DFT results

| crystal | symmetry | system | theory | remark | result |
|---|---|---|---|---|---|
| wurtzite AlN | P63mc | C on N's site next to Li on Al's site, charge -1 | r2SCAN | such values missed their lab check, which had only other elements | initial-state Al 2p core-level binding-energy shift relative to the perfect crystal, averaged over 3 atoms 2.5 Å from the defect center -0.69 eV; initial-state Al 2p core-level binding-energy shift relative to the perfect crystal, averaged over 5 atoms 3.2 Å from the defect center -0.75 eV; initial-state Al 2p core-level binding-energy shift relative to the perfect crystal, averaged over 3 atoms 3.8 Å from the defect center -0.60 eV; initial-state chemical shift of the aluminum 2p binding energy for one atom 4.1 Å from the centre of the defect, referenced to the perfect lattice -0.15 eV |
| sapphire (Al2O3) | - | Si_Al–Hf_Al, charge 0 | r2SCAN | such values missed their lab check, which had only other elements | initial-state Al 2p core-level binding-energy shift relative to the perfect crystal, averaged over 2 atoms 2.9 Å from the defect center -0.01 eV; initial-state Al 2p core-level binding-energy shift relative to the perfect crystal, averaged over 3 atoms 3.1 Å from the defect center -0.34 eV |
| zinc-blende AlAs | - | V_As–Te_As, charge 0 | r2SCAN | such values missed their lab check, which had only other elements; one k-point can split like atoms by about 0.3 eV | initial-state chemical shift of the aluminum 2p binding energy for one atom 1.8 Å from the centre of the defect, referenced to the perfect lattice 0.20 eV; initial-state Al 2p core-level binding-energy shift relative to the perfect crystal, averaged over 2 atoms 2.8 Å from the defect center 0.10 eV; initial-state Al 2p core-level binding-energy shift relative to the perfect crystal, averaged over 2 atoms 3.4 Å from the defect center 0.21 eV; initial-state chemical shift of the aluminum 2p binding energy for one atom 3.8 Å from the centre of the defect, referenced to the perfect lattice -0.10 eV; initial-state chemical shift of the aluminum 2p binding energy for one atom 4.4 Å from the centre of the defect, referenced to the perfect lattice 0.37 eV; initial-state chemical shift of the aluminum 2p binding energy for one atom 5.9 Å from the centre of the defect, referenced to the perfect lattice -0.18 eV |